First-principles data

According to DFT-PBEsol, a (110)-oriented surface of fcc Co (film thickness 3.7 Å) has a surface energy per unit area of 2.90 J/m^2. When Co (Fm-3m) is measured, the mean surface energy is 1.95 J/m² (solid at melting point).
At the DFT-PBEsol level, the (111) surface of bcc Fe (Im-3m) (6.4 Å film) shows a surface energy per unit area of 3.20 J/m^2. As measured, Fe (Im-3m) has a mean surface energy of 2.1 J/m² (generally measured just below the melting point).
According to DFT-PBE, a (11-20)-oriented surface of trigonal In3PAsSb (#156) (film thickness 4.4 Å) (remark: doubtful: it includes the strain energy of another functional's geometry) has a surface energy per unit area of 0.31 J/m^2.
According to MACE-MPA-0 (machine-learned potential), a (10-10)-oriented surface of NiAs-type CrTe (film thickness 7.0 Å) has a surface energy per unit area of 0.41 J/m^2.
According to PET-MAD-S 1.6 (machine-learned potential), the (110) surface of Ti2TaWN2 (P4mm) (8.6 Å film) has a surface energy per unit area of 1.74 J/m^2.
According to DFT (r2SCAN), the (110) surface of FeCoNi2 (Pmm2) (8.1 Å film) (remark: doubtful: it includes the strain energy of another functional's geometry) has a surface energy per unit area of 2.14 J/m^2.
At the DFT (LDA) level, a (001)-oriented surface of fcc Ti (film thickness 8.2 Å) shows a surface energy per unit area of 1.91 J/m^2. Experiment gives Ti (phase not stated) a mean surface energy of 1.69 J/m² (at melting point).
At the WC level, a (100)-oriented surface of tetragonal LaRh2As2 (#129) (film thickness 4.3 Å) (remark: doubtful: it includes the strain energy of another functional's geometry) shows a surface energy per unit area of 1.22 J/m^2.
According to DFT (LDA), a (100)-oriented surface of monoclinic Pd2Ni3 (#12) (film thickness 11.2 Å) has a surface energy per unit area of 2.71 J/m^2.
At the DFT-PBE level, a (010)-oriented surface of orthorhombic NbW (#65) (film thickness 13.5 Å) (remark: doubtful: it includes the strain energy of another functional's geometry) shows a surface energy per unit area of 2.61 J/m^2.
At the DFT-PBE level, a (11-20)-oriented surface of rhombohedral Al2CS (#166) (film thickness 8.0 Å) shows a surface energy per unit area of 1.51 J/m^2.
According to PET-OMat-S (machine-learned potential), a (10-10)-oriented surface of α-Ta2C (#164) (film thickness 10.7 Å) has a surface energy per unit area of 3.22 J/m^2.
According to PET-OMat-S (machine-learned potential), a (11-20)-oriented surface of rhombohedral CoAg (#166) (film thickness 6.8 Å) has a surface energy per unit area of 1.07 J/m^2.
According to DFT (r2SCAN), a (010)-oriented surface of monoclinic Ge2Sb2Te5 (#8) (film thickness 6.0 Å) has a surface energy per unit area of 0.10 J/m^2.
At the vdW-DF2 level, a (010)-oriented surface of monoclinic TaVO5 (#11) (film thickness 7.5 Å) (remark: doubtful: it includes the strain energy of another functional's geometry) shows a surface energy per unit area of 0.57 J/m^2.
At the PW91 level, the (010) surface of TaMo4 (Fmmm) (6.8 Å film) (remark: doubtful: it includes the strain energy of another functional's geometry) shows a surface energy per unit area of 2.88 J/m^2.